compound & space group & system & functional & remark & result & experimental value \\
\hline
Si$_3$CO$_8$ & C2 & indium atom occupying a silicon lattice site (In$_\text{Si}$) (site 2 of 2), sublattice concentration 1/12 & HSEsol & - & calculated widest gap near the Fermi level 5.732 eV; calculated gap between filled and empty levels 0.217 eV; net spin moment of the cell 1 μB; largest spin moment on one atom 0.341 μB & - \\
cubic GaP & - & - & PBE+D3(BJ) & - & calculated widest gap near the Fermi level 1.620 eV; calculated gap between filled and empty levels 1.620 eV & band gap 2.25 eV (zincblende, 300 K) \\
Zr2Sn2S7Se & Cm & - & GGA-PBE & - & calculated widest gap near the Fermi level 0.357 eV; calculated gap between filled and empty levels 0.357 eV & - \\
TiCl$_3$ & - & two-dimensional crystal & HSE & doubtful & calculated widest gap near the Fermi level 2.567 eV & - \\